Computed values

SiH2Cl adsorbed on Si-terminated MnP-type RhSi(011) (axes b < a < c) precovered with 4.4 CH2CHCH2 per nm², 1.58 nm² cell
functional: rev-vdW-DF2
remark: the layer rearranges into a higher form than its reference, and a lower one may exist
shortest bond from adsorbate Si to surface Rh: 2.29 Å
shortest bond from adsorbate H to surface Rh: 1.80 Å
shortest bond from adsorbate Cl to surface Si: 2.49 Å
longest Si-H bond length within the adsorbate: 1.64 Å
Si-Cl bond length within the adsorbate: 2.26 Å